Calculated properties

ωB97M-V/SMD//B3LYP-D4 with no outer waters run on aqueous [FeF2(H2O)4], octahedral, quintet finished: Fe-F bond order (Wiberg) = 0.27, lowest Wiberg index between iron and an aqua ligand = 0.11, maximum iron–water bond order (Wiberg) = 0.12